{"formula": "Mg substituting for Ni at the Σ5 (310)[001] symmetric tilt grain boundary in CsCl-type NiAl", "case": "3.86 solute atoms per nm²", "xc": "r2SCAN meta-GGA", "remark": "the solute changed the boundary's structure", "shortest Mg-Ni distance [Å]": 2.41, "shortest Mg-Al distance [Å]": 2.83, "shortest Mg-Mg distance [Å]": 2.86, "expansion normal to the boundary, relative to the clean one [Å]": 0.31}